Simulation summary

Ir(hfac)(CO)2 adsorbed on Ir(111) precovered with 15.5 Zn per nm², 1.61 nm² cell, hfac: hexafluoroacetylacetonate by rev-vdW-DF2 -> shortest Ir-Zn distance (adsorbate Ir, surface Zn) 2.87 Å, shortest O-Zn distance (adsorbate O, surface Zn) 2.06 Å, longest intra-adsorbate Ir-C bond length 2.16 Å, longest intra-adsorbate C-O bond length 1.49 Å, Ir–O bond distance in the adsorbate 2.09 Å, r$_{max}$(C–C), adsorbate-internal bonds 1.53 Å